DFT results

According to DFT (r2SCAN), Hf4Ge2CN (P-3m1) has a formation energy of -1.04 eV per atom. At the DFT (r2SCAN) level, K2CaCeO4 (P2/m) shows a formation energy of -2.79 eV per atom. According to DFT (r2SCAN), MgZrRh2 (P4/mmm) has a formation energy of -0.83 eV per atom. At the DFT (r2SCAN) level, Cs4SrCd3F12 (Im-3m) shows a formation energy of -2.96 eV per atom. According to DFT (r2SCAN), ScMnRh2 (Fm-3m) has a formation energy of -0.78 eV per atom. At the r²SCAN+rVV10 level, Rb2Re3Se6 (C2/c) shows a formation energy of -0.79 eV per atom. At the DFT (r2SCAN) level, Mg3Pd5 (Cmmm) shows a formation energy of -0.63 eV per atom. At the r²SCAN+rVV10 level, Sb(HF2)F4 (C2/m) shows a formation energy of -2.24 eV per atom. At the r²SCAN+rVV10 level, MgInSb (Pnma) shows a formation energy of -0.25 eV per atom. At the r²SCAN+rVV10 level, PtV5Te12 (Cm) shows a formation energy of -0.42 eV per atom. At the DFT (r2SCAN) level, Cu2InS3 (Fdd2) shows a formation energy of -0.54 eV per atom. At the r²SCAN+U+rVV10 level, Rb3CuMn2Br9 (P-3m1) shows a formation energy of -1.39 eV per atom.